Calculated properties

Ni3Pd [Cmmm], uniaxially strained by -0.5% along [001]
functional: PW91
computed energy band gap: 0.00 eV

C15 Zn2Zr
functional: GGA-PBE
electronic density of states near the Fermi level (within about 0.2 eV): 1.236 states/eV per atom

S2Ti, sheet, using the HfS2 cell parameters
functional: GGA-PBE
CBM depth below vacuum: 5.71 eV

BaSrTi2O6 [P4mm], +3% biaxial strain in the (001) plane, other dimensions held
functional: CHGNet 0.3.0 (machine-learned potential)
E(ε) − E(0): 24.64 meV per atom
direction-averaged in-plane stress σip (positive for tension): 9.489 GPa

CdMnTe2 [Cmmm]
functional: PBE+rVV10L+U
maximum site-projected spin moment: 4.524 Bohr magnetons

AlGa2N3 [P3m1], uniaxially strained by +3% along [11-20]
functional: PW91
cell volume per atom: 11.6 A^3/atom

Ge2LiN3 [Cmc2_1], using the LiSi2N3 cell parameters
functional: LDA
directional harmonic mean hole mass ⟨1/mh*⟩⁻¹: 0.664 m_e

Ga5InN6 [P3m1], (0001) biaxial strain, ε = -1.5%
functional: r²SCAN
cell volume per atom: 11.8 A^3/atom

ordered AlTe0.5Se0.5 [R3m]
functional: LDA
lowest optical phonon frequency at Γ (imaginary shown as negative): 54.65 cm-1

O6ScSr2Ta [Pmm2]
functional: MACE-MPA-0 (machine-learned potential)
remark: without LO-TO splitting
highest optical phonon frequency at Γ: 786 cm-1

O6PbSc2Zr [R32]
functional: GGA-PBEsol
CBM effective mass: 0.76 m_e

Ge2Pt5RuSi [Pm], (100) biaxial strain, ε = +1%
functional: GGA-PBEsol
electronic density of states near the Fermi level (within about 0.2 eV): 0.525 states/eV per atom

C3Nb2Ti [P-3m1]
functional: PET-MAD-S 1.6 (machine-learned potential)
C44: 193.6 GPa

ZnSiN2 [P3m1]
functional: vdW-DF-cx
enthalpy of formation: -0.77 eV per atom

ordered Sn0.2Ge0.4Si0.4 [Cm], (001) biaxial strain, ε = +1.5%
functional: GGA-PBEsol
cell volume per atom: 24.2 A^3/atom

Al4P3As [Amm2]
functional: r2SCAN+rVV10
remark: doubtful: it includes the strain energy of another functional's geometry
enthalpy of formation: -0.69 eV per atom